Within r2SCAN, the calcium indium nitride CaInN [P4/nmm, no. 129] (wavelength: 633, thickness: 10) is found to have a color coordinate b* of 8, a CIE 1976 a,b chroma of 8, a flat-surface absorptance averaged over the solar spectrum of 47 %, a T_vis (daylight, 10 nm thick film) of 57 %, an energy width of the hyperbolic regime of 1.49 eV and a difference in reflectivity between polarization directions at a wavelength of 633 nm of 9 points.